DFT results

* monoclinic Li3Nd2(BO3)3 (#14): HSE06 (remark: 4f levels left out) calculated band gap 6.5 eV
* tetragonal CaTcIrSi2 (#119): HSE06 calculated band gap 0.0 eV
* Ba2Ir3SbO12 (C2): HSE06 calculated band gap 1.3 eV
* triclinic FeIn2TiO6 (#1): HSE06 calculated band gap 1.9 eV
* Ca2FeTa2O8 (C2/c): HSE06 calculated band gap 3.4 eV
* PbCdCl4 (C2/m): r2SCAN+rVV10 calculated band gap 3.8 eV
* ZnSnSi4O10 (P4/ncc): HSE06 calculated band gap 4.2 eV
* RbNaOsF6 (P312): r2SCAN calculated band gap 0.7 eV
* monoclinic Na2TlGdI6 (#5): r2SCAN+rVV10 calculated band gap 2.4 eV
* cubic MgZnSi (#216): HSE06 calculated band gap 0.0 eV
* tetragonal ScZrTe (#129): HSE06 calculated band gap 0.0 eV
* CsTlSnCl4 (I4mm): HSE06 calculated band gap 2.2 eV
* hexagonal SrPd2Ga3 (#191): r2SCAN calculated band gap 0.0 eV
* Rb4PtO4 (C2/m): r2SCAN calculated band gap 0.3 eV
* tetragonal SrVHO2 (#123): HSE06 calculated band gap 2.2 eV
* triclinic PtSeBr2 (#2): r2SCAN+rVV10 calculated band gap 1.3 eV
* monoclinic Sr2OBrCl (#12): HSE06 calculated band gap 4.8 eV
* MnTiF6·6H2O (R-3): HSE06 calculated band gap 3.2 eV
* tetragonal CrTiGeO6 (#102): r2SCAN+U calculated band gap 0.7 eV
* cubic NdPt4In (#216): r2SCAN (remark: 4f levels left out) calculated band gap 0.0 eV
* cubic K6RaBr8 (#225): r2SCAN+rVV10 calculated band gap 5.0 eV
* hexagonal Li3Nb7O19 (#176): r2SCAN calculated band gap 2.6 eV
* triclinic CuC10N2H6I4Cl2 (#2): HSE06 calculated band gap 2.7 eV
* α-boron oxide (#152): GW (G0W0@r2SCAN) calculated band gap 10.3 eV [experimental value: band gap = 9.0 eV (α, hexagonal)]